At the r²SCAN+rVV10 level, anatase TiO2 with 1 Al for Ti and 1 interstitial H in 16 formula units (lowest arrangement found, stress-free, space group P1, the ideal anatase cell's axes a ≤ b) (remark: not checked against measurements) shows a lattice constant a of 3.769 Å, a cell parameter along the b axis of 3.775 Å, a lattice parameter c of 9.498 Å, a cell volume divided by the number of formula units of 33.79 Å^3 and a maximum deviation from 90° of the angles between lattice vectors of 0.1 deg.

According to HSE06-D3//r²SCAN+rVV10, Mo(CO)₆ on hydroxylated hexagonal La₂O₃(0001) at 10.0 OH nm⁻² (coverage 0.83 per nm², intact) (remark: not checked against measurements; one of several forms of this termination; the surface is metastable, as it has a lower form; a bond of the surface opens) has a binding energy to the surface (negative if bound) of -1.58 eV.